Computed values

| crystal | symmetry | system | method | result |
|---|---|---|---|---|
| hexagonal Cu<sub>6</sub>ZnGe | P-6m2 | - | r²SCAN | lowest principal resistivity ρ<sub>min</sub> at room temperature (phonon scattering only) 5.35 μΩ·cm |
| orthorhombic SrCa<sub>2</sub>Zn<sub>4</sub> | Immm | - | r²SCAN | lowest principal resistivity ρ<sub>min</sub> at room temperature (phonon scattering only) 21.88 μΩ·cm |
| rhombohedral YB | R-3m | - | r²SCAN | lowest principal resistivity ρ<sub>min</sub> at room temperature (phonon scattering only) 37.78 μΩ·cm |
| hexagonal V<sub>2</sub>InC | P6<sub>3</sub>/mmc | - | r²SCAN | lowest principal resistivity ρ<sub>min</sub> at room temperature (phonon scattering only) 23.63 μΩ·cm |
| Sc5SeS5 | C2/m | - | PBEsol | lowest principal resistivity ρ<sub>min</sub> at room temperature (phonon scattering only) 22.97 μΩ·cm; maximum-to-minimum directional resistivity ratio 1.65; resistivity due to phonon scattering at 77 K, calculated with Ziman's formula 3.13 μΩ·cm; phonon-limited (1/ρ)(dρ/dT) at room temperature 0.383 % per K; electron momentum relaxation time at room temperature (Drude model) 10.2 fs; unscreened plasma energy ħω_p calculated with the PBEsol functional 4.17 eV |
| orthorhombic Y<sub>2</sub>GeAs | Cmcm | - | r²SCAN | lowest principal resistivity ρ<sub>min</sub> at room temperature (phonon scattering only) 37.48 μΩ·cm |
| Sn5SbTe4 | I4/mmm | - | PBEsol | lowest principal resistivity ρ<sub>min</sub> at room temperature (phonon scattering only) 53.40 μΩ·cm; maximum-to-minimum directional resistivity ratio 1.49; resistivity due to phonon scattering at 77 K, calculated with Ziman's formula 12.98 μΩ·cm; phonon-limited (1/ρ)(dρ/dT) at room temperature 0.342 % per K; electron momentum relaxation time at room temperature (Drude model) 9.1 fs; unscreened plasma energy ħω_p calculated with the PBEsol functional 2.99 eV |
| tetragonal Zr<sub>4</sub>RhSi | I422 | spin-orbit: if heavy | r²SCAN | lowest principal resistivity ρ<sub>min</sub> at room temperature (phonon scattering only) 42.72 μΩ·cm; maximum-to-minimum directional resistivity ratio 5.22; r2SCAN Ziman electron-phonon resistivity at 77 K, SOC-corrected where applicable 16.24 μΩ·cm; r2SCAN phonon-limited temperature coefficient of resistivity α at room temperature with any correction for spin-orbit coupling 0.355 % per K; electron Drude lifetime τ<sub>D</sub> at room temperature from r2SCAN, with spin–orbit correction if any 7.5 fs; plasma energy ħω_p calculated with r2SCAN, including any SOC shift 2.65 eV |
| BaMg3Hg2 | C2/m | - | r²SCAN | lowest principal resistivity ρ<sub>min</sub> at room temperature (phonon scattering only) 29.08 μΩ·cm |
| orthorhombic Ti<sub>6</sub>ON<sub>2</sub> | Pnnm | - | PBEsol | lowest principal resistivity ρ<sub>min</sub> at room temperature (phonon scattering only) 17.70 μΩ·cm; maximum-to-minimum directional resistivity ratio 2.56; resistivity due to phonon scattering at 77 K, calculated with Ziman's formula 1.95 μΩ·cm; phonon-limited (1/ρ)(dρ/dT) at room temperature 0.451 % per K; electron momentum relaxation time at room temperature (Drude model) 18.3 fs; unscreened plasma energy ħω_p calculated with the PBEsol functional 3.04 eV |
| tetragonal Y<sub>3</sub>Mg<sub>2</sub>Ru | P4/mmm | spin-orbit: if heavy | r²SCAN | lowest principal resistivity ρ<sub>min</sub> at room temperature (phonon scattering only) 27.57 μΩ·cm; maximum-to-minimum directional resistivity ratio 1.17; r2SCAN Ziman electron-phonon resistivity at 77 K, SOC-corrected where applicable 5.09 μΩ·cm; r2SCAN phonon-limited temperature coefficient of resistivity α at room temperature with any correction for spin-orbit coupling 0.355 % per K; electron Drude lifetime τ<sub>D</sub> at room temperature from r2SCAN, with spin–orbit correction if any 16.7 fs; plasma energy ħω_p calculated with r2SCAN, including any SOC shift 3.18 eV |
| orthorhombic La<sub>3</sub>NiGa | Pmc2<sub>1</sub> | spin-orbit: if heavy | r²SCAN | lowest principal resistivity ρ<sub>min</sub> at room temperature (phonon scattering only) 241.36 μΩ·cm; maximum-to-minimum directional resistivity ratio 1.57; r2SCAN Ziman electron-phonon resistivity at 77 K, SOC-corrected where applicable 65.64 μΩ·cm; r2SCAN phonon-limited temperature coefficient of resistivity α at room temperature with any correction for spin-orbit coupling 0.339 % per K; electron Drude lifetime τ<sub>D</sub> at room temperature from r2SCAN, with spin–orbit correction if any 3.1 fs; plasma energy ħω_p calculated with r2SCAN, including any SOC shift 2.35 eV |
| Zr2InC MAX phase | P63/mmc | - | r²SCAN | lowest principal resistivity ρ<sub>min</sub> at room temperature (phonon scattering only) 11.35 μΩ·cm |
| MnCoAl2 | I4/mmm | - | PBEsol | lowest principal resistivity ρ<sub>min</sub> at room temperature (phonon scattering only) 25.40 μΩ·cm; magnitude of the mean phonon-limited current spin polarization 0.00 %; highest spin polarisation of the phonon-limited conductivity along any direction 0.00 % |
| orthorhombic Zr<sub>3</sub>ZnN | Cmcm | - | r²SCAN | lowest principal resistivity ρ<sub>min</sub> at room temperature (phonon scattering only) 29.33 μΩ·cm |
| cubic Laves phase LaNi<sub>2</sub> | - | - | PBEsol | lowest principal resistivity ρ<sub>min</sub> at room temperature (phonon scattering only) 29.83 μΩ·cm; maximum-to-minimum directional resistivity ratio 1.00; resistivity due to phonon scattering at 77 K, calculated with Ziman's formula 5.92 μΩ·cm; phonon-limited (1/ρ)(dρ/dT) at room temperature 0.348 % per K; electron momentum relaxation time at room temperature (Drude model) 12.0 fs; unscreened plasma energy ħω_p calculated with the PBEsol functional 3.69 eV |
| tetragonal V<sub>3</sub>S | I-42m | - | r²SCAN | lowest principal resistivity ρ<sub>min</sub> at room temperature (phonon scattering only) 126.85 μΩ·cm |
| rhombohedral Nb<sub>13</sub>Pd<sub>3</sub> | R-3m | spin-orbit: if heavy | r²SCAN | lowest principal resistivity ρ<sub>min</sub> at room temperature (phonon scattering only) 31.39 μΩ·cm; maximum-to-minimum directional resistivity ratio 1.20; r2SCAN Ziman electron-phonon resistivity at 77 K, SOC-corrected where applicable 5.34 μΩ·cm; r2SCAN phonon-limited temperature coefficient of resistivity α at room temperature with any correction for spin-orbit coupling 0.363 % per K; electron Drude lifetime τ<sub>D</sub> at room temperature from r2SCAN, with spin–orbit correction if any 6.7 fs; plasma energy ħω_p calculated with r2SCAN, including any SOC shift 4.56 eV |
| orthorhombic Sc<sub>3</sub>Se<sub>4</sub> | Cmmm | - | r²SCAN | lowest principal resistivity ρ<sub>min</sub> at room temperature (phonon scattering only) 26.78 μΩ·cm |
| Fe3Al2Si4 | Cmcm | - | r²SCAN | lowest principal resistivity ρ<sub>min</sub> at room temperature (phonon scattering only) 6.54 μΩ·cm |
| Sr2Pd2Au15 | R-3m | - | r²SCAN | lowest principal resistivity ρ<sub>min</sub> at room temperature (phonon scattering only) 8.83 μΩ·cm |
| hexagonal CaGaGe | P6<sub>3</sub>/mmc | - | PBEsol | lowest principal resistivity ρ<sub>min</sub> at room temperature (phonon scattering only) 57.39 μΩ·cm; maximum-to-minimum directional resistivity ratio 1.25; resistivity due to phonon scattering at 77 K, calculated with Ziman's formula 10.93 μΩ·cm; phonon-limited (1/ρ)(dρ/dT) at room temperature 0.355 % per K; electron momentum relaxation time at room temperature (Drude model) 14.3 fs; unscreened plasma energy ħω_p calculated with the PBEsol functional 2.36 eV |
| CaCu5-type SrCu<sub>5</sub> | - | - | r²SCAN | lowest principal resistivity ρ<sub>min</sub> at room temperature (phonon scattering only) 6.78 μΩ·cm |
| tetragonal MoPd<sub>8</sub> | I4/mmm | - | r²SCAN | lowest principal resistivity ρ<sub>min</sub> at room temperature (phonon scattering only) 16.68 μΩ·cm |